First-principles data

beta-ZrSi, (100) surface plane, 11.2 Å thick film; HSE06 hybrid DFT; work function: 3.94 eV
Ta₂VFe in No. 225, (110) surface plane, 10.8 Å thick film; r2SCAN meta-GGA; work function: 4.67 eV